Calculations on CaAu2Cd in Fm-3m with optB88-vdW yield a D(E) averaged from about 0.2 eV below to about 0.2 eV above E_F of 0.389 states/eV per atom, a mean Fermi speed of 9.062 10⁵ m/s, a Hill shear modulus of 17.97 GPa, an aggregate Young's modulus Y (VRH) of 49.54 GPa, an elastic constant C11 of 81.27 GPa and an elastic constant C12 of 61.35 GPa.

With r2SCAN meta-GGA, we obtain for monoclinic NbVSi₄ in C2/m, monoclinic (remark: doubtful: the average over energy may be far from the value at the Fermi level itself, and can even change the other way) a D(E) averaged from about 0.2 eV below to about 0.2 eV above E_F of 0.335 states/eV per atom.

Calculations on YSc5In2N8 in R3m (+1.5% uniaxial strain along [11-20]) with r2SCAN meta-GGA (remark: doubtful) yield an electron effective mass of 0.53 m_e.

With DFT (PBE), we obtain for orthorhombic Zn₄HgSe₄Te in Imm2, orthorhombic ((001)-plane biaxial strain: +1.2%) a first-shell Te bond distance (max.) of 2.647 angstrom and a lattice strain Δd/d_0 of the (001) planes of -1.435 %.

With LAK, we obtain for orthorhombic Zr₂NbAlH₆ in Amm2, orthorhombic (1.5 GPa) a theoretical bandgap energy of 0.00 eV.

Calculations on monoclinic WHfIn₂O₇ in Cm, monoclinic with DFT-LDA (remark: doubtful: it includes the strain energy of another functional's geometry) yield a formation energy of -2.31 eV/atom.

With PET-OMat-S (machine-learned potential), we obtain for CdVO2Se in P4/mmm a frequency of the lowest Γ-point optical mode (negative values denote imaginary frequencies) of -165.8 cm-1.

Calculations on orthorhombic Sn₂CO₆ in C222, orthorhombic with SevenNet-l3i5 (machine-learned potential) yield a formation energy of -1.08 eV/atom.

Calculations on triclinic lithium manganese(III) oxide in P1̄, triclinic with DFT (PBE) yield a net magnetization of 0.00 Bohr magnetons per atom.

Calculations on D022 niobium trialuminide with DFT (PBE) yield a D(E) averaged from about 0.2 eV below to about 0.2 eV above E_F of 0.135 states/eV per atom.

With DFT (PBE), we obtain for VSi in F-43m a formation energy of 1.01 eV/atom.

With PBE+D3(BJ), we obtain for InGaSe2Te in R3m a density of states at the Fermi level of 0.299 states/eV per atom.

With rigid-ion Morse (force field), we obtain for monoclinic GeSi₃O₈ in C2, monoclinic (-3% axial strain in the [001] direction) an average volume per atom of 13.9 A^3/atom.

Calculations on orthorhombic niobium dioxide in Pbcn, orthorhombic (in the TiO₂ lattice) with r2SCAN meta-GGA yield a D(E) averaged from about 0.4 eV below to about 0.4 eV above E_F of 0.507 states/eV per atom.

Calculations on orthorhombic BeIBr in Ima2, orthorhombic (-3.6% biaxial strain parallel to (001), zero out-of-plane strain) with HSE06@PBE yield a theoretical smallest direct gap of 5.253 eV.

Calculations on monoclinic InSc₇N₈ in C2/m, monoclinic with DFT (PBEsol) yield a hole effective mass (harmonic mean over directions) of 0.389 m_e.

With PBE+U, we obtain for Gd4GeSb7 in P1 an average volume per atom of 27.7 A^3/atom.

With DFT (PBEsol), we obtain for GaAlN2 in Cm a theoretical bandgap energy of 2.72 eV.

Calculations on rhombohedral Sn₂Ge₅Si in R3m, rhombohedral with r2SCAN meta-GGA yield a formation energy of 0.08 eV/atom.

With DFT (PBE), we obtain for rhombohedral Ni₆Co₆YB₆ in R3̄m, rhombohedral a largest atomic spin magnetic moment of 0.130 Bohr magnetons.

Calculations on Li2ZrMoO6 in R3 (+1.5% shear strain between [11-20] and [0001]) with DFT (PBE) yield an average nearest-neighbor distance of 1.942 angstrom, a distance from lithium to the closest atom in its first coordination shell of 2.004 angstrom and a first-shell Li bond distance (max.) of 2.190 angstrom.

Calculations on LiNbO3 in P4mm (+3.38% shear strain between [001] and [110]) with HSE06@PBE yield a theoretical bandgap energy of 3.83 eV. In the lab, unstrained LiNbO3 (trigonal, R3c) shows a band gap of 4.2 eV (single crystal).

With DFT (PBE), we obtain for wurtzite SiGe (4 GPa) (remark: doubtful: it includes the strain energy of another functional's geometry) a relative enthalpy ΔH (vs. zincblende) of 12.24 meV per atom.

With DFT (PBE), we obtain for TiSiN2O in P21 a mean distance between the titanium site and the 4 closest atoms of 1.897 angstrom.

With DFT (PBEsol), we obtain for LaNi4Cu in P-6m2 (+1.5% uniaxial strain along [0001]) a ⟨ε_⊥⟩ of -0.452 %.

Calculations on monoclinic SnSiO₄ in C2, monoclinic with DFT-LDA yield an average volume per atom of 17.3 A^3/atom.

With PET-OMat-S (machine-learned potential), we obtain for monoclinic SnSrS₂ in P2₁/c, monoclinic a formation energy of -1.31 eV/atom.

With CHGNet 0.3.0 (machine-learned potential), we obtain for trigonal AlIn₄BN₆ in P3m1, trigonal (12 GPa) an average volume per atom of 12.6 A^3/atom.

Calculations on MoSiC2 in P63mc (P3m1 order with 50% unlike pairs) with DFT (PBE) yield an average volume per atom of 11.7 A^3/atom.

With DFT (PBE), we obtain for orthorhombic Sn₄Cu in Ccce, orthorhombic ((010)-plane biaxial strain: -1.5%) a first-shell Sn bond distance (max.) of 3.358 angstrom and a lattice strain Δd/d_0 of the (010) planes of 0.781 %.

With rev-vdW-DF2, we obtain for Pb8C7Ge in P3m1 a crystal density of 9.266 g/cc, an average nearest-neighbor distance of 2.341 angstrom, a unit-cell edge length a of 3.797 angstrom, a length of lattice vector c of 26.04 angstrom and an average first-shell bond length around the Pb site of 2.319 angstrom.

Calculations on Hf2NSe in Pmm2 with MACE-MPA-0 (machine-learned potential) yield a frequency of the lowest Γ-point optical mode (negative values denote imaginary frequencies) of 77.35 cm-1.